DFT results

Formula & Symmetry & Case & Functional & Remark & Result & measured \\
\hline
Nb-Cu-Rh compound Nb3CuRh2 & C2/m, monoclinic & - & HSE06 & - & electronic DOS in a window of about ±0.4 eV centered on the Fermi energy 0.645 states/eV per atom; E_mix (ref. NbRh and NbCu, both P2/m) 0.333 meV/atom & - \\
Cd5SSe3Te & R3m, rhombohedral & at 8 GPa & HSE06 & without LO-TO splitting & top zone-centre optical mode 320 1/cm & - \\
scandium nitride & P63/mmc, hexagonal & on the lattice of YN & r²SCAN & - & calculated electronic band gap 0.98 eV & unstrained ScN (Fm-3m): band gap 0.9 eV \\
Pd-Sn-Bi compound PdSnBi2 & Cmmm, orthorhombic & - & r²SCAN-L & doubtful & mean Fermi velocity ⟨v_F⟩ 7.897 10⁵ m/s & - \\
RuPSe & P21/c, monoclinic & - & rev-vdW-DF2 & - & calculated electronic band gap 0.26 eV & - \\
SrMg2P2O8 & P-3 & - & PBEsol & doubtful & harmonic average of the effective mass of holes over crystal directions 4.523 m0 & - \\
In5N2PAs2 & R3m, rhombohedral & - & r²SCAN-L & - & calculated electronic band gap 0.00 eV & - \\
La3CuN3 (lanthanum copper nitride) & P4/mmm, tetragonal & - & vdW-DF & - & enthalpy of formation -1.34 eV/atom & - \\
Hg4SiGe3Te4 & P3m1 & -2.25% biaxial strain in the (0001) plane & LDA & - & electronic DOS in a window of about ±0.4 eV centered on the Fermi energy 0.263 states/eV per atom; direction-averaged in-plane stress σ_ip (positive for tension) -1.312 GPa & - \\
W3MoN4 (tungsten molybdenum nitride) & P-6m2, hexagonal & - & AM05 & - & electronic DOS in a window of about ±0.2 eV centered on the Fermi energy 0.484 states/eV per atom & - \\
Pd-Au-In compound PdAu2In & I-4m2, tetragonal & - & PBEsol & - & longitudinal sound velocity v_l (polycrystalline) 3.577 km/s; transverse acoustic velocity v_T in polycrystalline form 1.350 km/s; elastic Debye temperature θ_D 177.2 K & - \\
CdMg2ZnSeTe3 & Amm2 & - & HSE06 & - & lowest zone-center optical phonon frequency (negative if imaginary) 32.20 1/cm & - \\
Mg-Ga compound Mg7Ga & P-6m2, hexagonal & - & BEEF-vdW & - & enthalpy of formation -0.03 eV/atom & - \\
Zr-Ag-Cu compound Zr2AgCu & P4mm, tetragonal & - & HSE06 & - & C13 94.30 GPa; C33 159.3 GPa; C44 66.83 GPa; Poisson's ratio from the Hill-averaged bulk and shear moduli 0.300; longitudinal sound velocity v_l (polycrystalline) 4.854 km/s; transverse acoustic velocity v_T in polycrystalline form 2.594 km/s & - \\
Li-Pt-Al compound Li2PtAl & F-43m, cubic & - & PBEsol & - & total EPC strength λ 0.350; electronic mean free path ℓ at 300 K 13.05 nm & - \\
BeZnSe2 (beryllium zinc selenide) & Pna21, orthorhombic & - & B3LYP & - & calculated electronic band gap 4.05 eV & - \\